Computed values

With HSE06, we obtain for the (1 0 1) face of V5Se4 (I4/m, no. 87) (9.2 Å film) a theoretical band gap of 0.00 eV.